Calculated properties

Q: What does rev-vdW-DF2 give for intermetallic RhCo (space group P-6m2) (under biaxial strain of +3% in the (0001) plane, other dimensions fixed)?
A: The density of states within about 0.2 eV of the Fermi level is 1.210 states/eV per atom, the mean Fermi velocity is 3.325 10⁵ m/s, the spin polarisation near the Fermi level is -16.70 %, the largest spin moment on one atom is 1.941 μB, the energy relative to the unstrained cell is 34.63 meV/atom and the mean in-plane stress, positive in tension is 13.91 GPa.